{"formula": "WC-type VN", "sg": "P-6m2", "xc": "GGA-PBE", "density of states within about 0.4 eV of the Fermi level [states/eV per atom]": 0.209}
{"formula": "ferroelectric LiNbO3", "sg": "R3c", "case": "(11-20) surface, 10.3 Å film", "xc": "GGA-PBEsol", "computed band gap [eV]": 3.11, "measured": "bulk LiNbO3 (R3c): optical gap = 3.8 eV (single crystal, onset of fundamental absorption, approximate)"}
{"formula": "rhombohedral lead tin sulfide PbSnS2(10-10) slab", "sg": "No. 166", "case": "8.3-Å-thick slab", "xc": "DFT-LDA", "remark": "doubtful: it includes the strain energy of another functional's geometry", "surface energy [J/m2]": 0.52}
{"formula": "brookite TiO2(010) slab", "case": "9.2-Å-thick slab", "xc": "GGA-PBEsol", "surface energy [J/m2]": 1.00, "measured": "TiO2 (brookite, Pbca): mean surface energy = 1 J/m² (calorimetry)"}
{"formula": "hexagonal titanium molybdenum telluride TiMoTe4", "sg": "No. 187", "case": "vanadium dopant on a Ti site, 11.1% V substitution", "xc": "rVV10", "density of states within about 0.4 eV of the Fermi level [states/eV per atom]": 0.415, "spin polarisation near the Fermi level [%]": 12.38, "net spin moment of the cell [μB]": 2.146, "largest spin moment on one atom [μB]": 1.224}
{"formula": "zirconium titanium oxide ZrTiO4", "case": "(100) slab, thickness ~8 Å, S replacing the outermost O atoms", "xc": "HSE06 hybrid DFT", "computed band gap [eV]": 4.19}
{"formula": "trigonal Mg3SSe2(11-20) slab", "sg": "No. 156", "case": "6.2-Å-thick slab", "xc": "GGA-PBEsol", "electron affinity [eV]": 3.27}
{"formula": "orthorhombic lead zirconium titanium oxide Pb3ZrTi2O9", "sg": "No. 25", "case": "neutral vacancy on the O sublattice (VO) (site 5 of 6), 30-atom supercell", "xc": "GGA-PBE", "mean outward shift of the defect site's first shell of neighbours [Å]": 0.006, "largest shift of a host atom [Å]": 0.147}
{"formula": "hexagonal WTiSe2Te2", "sg": "No. 187", "case": "I dopant on a Te site (ITe), substitution level 1/8", "xc": "rev-vdW-DF2", "density of states within about 0.4 eV of the Fermi level [states/eV per atom]": 0.286}
{"formula": "trigonal cadmium zinc sulfide CdZn3S4(11-20) slab", "sg": "No. 156", "case": "9.8-Å-thick slab", "xc": "r2SCAN meta-GGA", "electron affinity [eV]": 3.77}
{"formula": "orthorhombic gallium scandium aluminum nitride GaSc2Al3N6", "sg": "No. 38", "xc": "GGA-PBEsol", "lattice constant a [Å]": 4.293, "lattice constant b [Å]": 4.302, "lattice constant c [Å]": 12.46}
{"formula": "cubic diamond (C)", "case": "(111) surface, slab thickness 16.4 Å, H-passivated", "xc": "GGA-PBEsol", "computed band gap [eV]": 2.65, "measured": "bulk C (diamond, Fd-3m): band gap = 5.5 eV (bulk)"}